Calculated properties

Sc2SeS2 (space group Immm), Mg on Sc's site / r²SCAN with HSE06 band edges (remark: further charges may be stable) / emission width at 300 K (electron capture at charge 0) 0.38 eV
Cr2IrB2 (space group Pnnm), (221) surface, ending in Cr2B2 over Ir / DFT-r2SCAN / outer atoms move out from slab middle (B) -0.11 Å